## CsCl-type YbIn(100)/β-NaN3(01-12) Schottky contact
r2SCAN+rVV10 with HSE06 band edges results
remark: this method failed a lab check: a barrier's change between two metals on one substrate
ΦBn: 1.31 eV
ΦBp: 3.93 eV

## Pm-3m TiRu(100) on I41/amd ZrSiO4(110)
r2SCAN+rVV10 with HSE06 band edges results
remark: this method failed a lab check: a barrier's change between two metals on one substrate
ΦBn: 1.44 eV
ΦBp: 5.05 eV

## cubic VN(100)/tetragonal SrS2(112) Schottky contact
r2SCAN+rVV10 with HSE06 band edges results
remark: this method failed a lab check: a barrier's change between two metals on one substrate
ΦBn: 1.13 eV
ΦBp: 1.25 eV

## fcc Au(111)/orthorhombic SrCO3(001) Schottky contact
r2SCAN+rVV10 with HSE06 band edges results
remark: this method failed a lab check: a barrier's change between two metals on one substrate
ΦBn: 4.63 eV
ΦBp: 1.77 eV

## P4/mbm Nb3B2(110) on Cmc21 Bi2SiO5(110)
r2SCAN+rVV10 with HSE06 band edges results
remark: this method failed a lab check: a barrier's change between two metals on one substrate
ΦBn: 0.708 eV
ΦBp: 3.03 eV

## body-centered tetragonal In(001)/cubic KCl(100) Schottky contact
r2SCAN+rVV10 with HSE06 band edges results
remark: this method failed a lab check: a barrier's change between two metals on one substrate
ΦBn: 2.71 eV
ΦBp: 3.89 eV

## fcc Pb(100)/scheelite-type ZrGeO4(001) Schottky contact
r2SCAN+rVV10 with HSE06 band edges results
remark: this method failed a lab check: a barrier's change between two metals on one substrate
ΦBn: 0.709 eV
ΦBp: 5.11 eV

## a-P2O5 deposited on GaN
r2SCAN with hybrid band edges results
remark: a learned potential made the glass; this method failed a lab check: barrier for electrons
conduction band offset Ec(P2O5) − Ec(GaN): 5.25 eV

## C2/m Nb6C5(021) on I-42d AgGaSe2(101)
r2SCAN+rVV10 with HSE06 band edges results
remark: this method failed a lab check: a barrier's change between two metals on one substrate
ΦBn: -0.0319 eV
ΦBp: 1.42 eV

## Im-3m Ta(110) on I-42d AgAlSe2(110)
r2SCAN+rVV10 with HSE06 band edges results
remark: this method failed a lab check: a barrier's change between two metals on one substrate
ΦBn: 0.241 eV
ΦBp: 2.07 eV

## hexagonal Hf2S(10-12)/monoclinic MgWO4(11-1) Schottky contact
r2SCAN+rVV10 with HSE06 band edges results
remark: this method failed a lab check: a barrier's change between two metals on one substrate
ΦBn: 0.242 eV
ΦBp: 4.57 eV

## Mg on Ga2AsSb(001)
r2SCAN with HSE06 band edges results
remark: this method failed a lab check: a barrier's change between two contacts on one III–V crystal; this method failed a lab check: a barrier's change between two nitrides or other such compounds on Si or Ge
ΦBn: -0.00127 eV
ΦBp: 0.413 eV

## tetragonal Sr2Nb5O9(001)/orthorhombic PbZrO3(001) Schottky contact
r2SCAN+rVV10 with HSE06 band edges results
remark: this method failed a lab check: a barrier's change between two metals on one substrate
ΦBn: -0.164 eV
ΦBp: 3.70 eV

## Fm-3m Co(110) on Pmc21 AlGaN2(100) [wurtzite (11-20)], fit 2
r2SCAN+rVV10 with HSE06 band edges results
remark: this method failed a lab check: a barrier's change between two metals on one substrate
ΦBn: 1.98 eV
ΦBp: 2.41 eV

## InGaAs2(110)–Ni2Si interface
r2SCAN with HSE06 band edges results
remark: this method failed a lab check: a barrier's change between two contacts on one III–V crystal; this method failed a lab check: a barrier's change between two nitrides or other such compounds on Si or Ge
ΦBn: -0.187 eV
ΦBp: 0.706 eV

## hexagonal Zr5Ge3(10-10)/orthorhombic CaZrO3(100) Schottky contact
r2SCAN+rVV10 with HSE06 band edges results
remark: this method failed a lab check: a barrier's change between two metals on one substrate
ΦBn: 1.06 eV
ΦBp: 4.58 eV